Compound; Space group; Case; Theory; Remark; Result
Co2Al3; I4/mmm, No. 139; -; DFT-r2SCAN; -; "electronic DOS in a window of about ±0.4 eV centered on the Fermi energy 0.267 states/eV per atom; spin polarisation in the vicinity of the Fermi level 46.34 %; highest spin magnetic moment among all atomic sites 0.767 μ_B"
stannite-type copper zinc tin selenide; -; P_Sn, site fraction 1/4; DFT-PBEsol; -; substitutional energy 1.61 eV
LaRhSi2; Cmcm; (001) surface, 6.3 Å film; rev-vdW-DF2; -; workfunction 4.02 eV
TiVAl2; I4/mmm; (100) surface, 9.6 Å film; DFT-r2SCAN; -; "average nearest-neighbor distance 2.699 Å; distance between the top and bottom atomic planes of the slab 7.791 Å; shortest interatomic distance 2.661 Å"
Mg4PtCu; I422, No. 97; Pt_Cu^{0}, 48-atom supercell, referenced to the pure elements; DFT-HSE06; doubtful: it includes the strain energy of another functional's geometry; formation energy -1.92 eV
CuAsO2; P-1; -; rVV10; -; bulk elastic modulus 38 GPa
TiFeSi; Pnma; -; DFT-HSE06; doubtful: it includes the strain energy of another functional's geometry; enthalpy of formation -0.40 eV/atom
SbVS4; C2/m, No. 12; 2D sheet, 1 layer thick; PET-OMat-S (machine-learned potential); doubtful: it includes the strain energy of another functional's geometry; enthalpy of formation -0.47 eV/atom
TaCrB4; P6/mmm, No. 191; (11-20) facet, film 9.2 angstroms in thickness; DFT-r2SCAN; -; "electronic DOS in a window of about ±0.2 eV centered on the Fermi energy 0.300 states/eV per atom; spin polarisation in the vicinity of the Fermi level 56.59 %; highest spin magnetic moment among all atomic sites 2.174 μ_B"
beta-aluminium titanate; Cmcm, No. 63; -; DD-PBE0; -; "calculated max. energy gap near EF 5.629 eV; calculated energy gap between occupied and unoccupied states 5.629 eV"
LaCdInGaAl4; P4mm, No. 99; -; WC; -; electronic DOS in a window of about ±0.4 eV centered on the Fermi energy 0.387 states/eV per atom
cubic perovskite cesium strontium trifluoride; -; K_Sr, site fraction 1/8; SCAN+rVV10; -; "total spin magnetic moment of the cell 0.998 μ_B; highest spin magnetic moment among all atomic sites 0.146 μ_B"
CrGa2AlO6; R3, No. 146; Pt_Cr, site fraction 1/4; DFT-r2SCAN; -; "a-axis lattice constant 4.961 Å; unit cell dimension c 13.41 Å; average distance from the dopant site to its 6 nearest neighbors 2.105 Å; change in cell volume per atom 1.663 %"
IrSn; P-3m1; Ni substituting for Sn, 1 in 18; r2SCAN+rVV10; -; electronic DOS in a window of about ±0.4 eV centered on the Fermi energy 0.493 states/eV per atom
MnCr2SnO6; R3, No. 146; Fe_Cr (site 2 of 2), site fraction 1/8; DFT-PBEsol; -; "calculated max. energy gap near EF 0.430 eV; calculated energy gap between occupied and unoccupied states 0.130 eV"
Ba2Cu2Cd2S5; C2/m, No. 12; (100) facet, film 19.9 angstroms in thickness; BEEF-vdW; -; electron affinity (EA) 2.91 eV
NbCuSn; Pnma, No. 62; (010) facet, film 7.8 angstroms in thickness; DFT-PBEsol; -; workfunction 4.28 eV
Al7As5Sb2; I-4m2, No. 119; V_Sb^{0}, 28-atom simulation cell; DFT-HSE06; -; "calculated max. energy gap near EF 0.617 eV; calculated energy gap between occupied and unoccupied states 0.000 eV"
hexagonal URe2; -; -; DFT-r2SCAN; -; enthalpy of formation 0.02 eV/atom
NiCo2Se4; I41/amd, No. 141; S_Se, site fraction 1/16; r2SCAN+rVV10+SOC; doubtful: it includes the strain energy of another functional's geometry; substitutional energy -0.38 eV
HfIrSn; F-43m, No. 216; (110) facet, film 8.9 angstroms in thickness; DFT-r2SCAN; -; "average nearest-neighbor distance 2.641 Å; distance between the top and bottom atomic planes of the slab 6.909 Å; shortest interatomic distance 2.575 Å"
K2SrCd2O4; C2/m, No. 12; (010) facet, film 7.4 angstroms in thickness; DFT (LDA); -; VBM depth below vacuum 4.31 eV
BaMg3; Fm-3m; (110) surface, 22.0 Å film; DFT-r2SCAN; -; surface energy per unit area 0.52 J/m²
HfPt3Se6Te2; P3m1; P substituting for Se (site 2 of 6), 1 in 18; BEEF-vdW; -; electronic DOS in a window of about ±0.4 eV centered on the Fermi energy 0.318 states/eV per atom
sodalite-type C4A3; -; P_O (3-fold site), site fraction 1/26; DFT-PBEsol; -; "total spin magnetic moment of the cell 1 μ_B; highest spin magnetic moment among all atomic sites 0.427 μ_B"
CuSiO3; Pmma; C substituting for O (2-fold site), 1 in 24; rVV10; not the ground state; substitutional energy 7.05 eV
Mg3RhPt2; P-3m1, No. 164; Ca_Mg (next to 4 Pt and 4 Rh), site fraction 1/24; DFT (LDA); doubtful: it includes the strain energy of another functional's geometry; substitutional energy 0.76 eV
Si4C; Imm2, No. 44; -; DFT (LDA); -; electronic DOS in a window of about ±0.4 eV centered on the Fermi energy 0.072 states/eV per atom
MoFe4; P-1; -; CHGNet 0.3.0 (machine-learned potential); -; bulk elastic modulus 160 GPa
SrLaGa2; P21/m, No. 11; -; DFT-PBEsol; -; ΘD (elastic) 216.3 K
Cd2ZnSSe2; P3m1; (11-20) surface, 8.3 Å film; DFT-HSE06; -; surface energy per unit area 0.32 J/m²
Cd2Al3InO8; R-3m, No. 166; -; DFT-HSE06; -; "volumetric mass density 5.807 g/cm³; average nearest-neighbor distance 1.980 Å; a-axis lattice constant 5.943 Å; unit cell dimension c 15.38 Å; average distance between In and its 6 nearest neighbours 2.150 Å; average distance between Al and its 6 nearest neighbours 1.945 Å"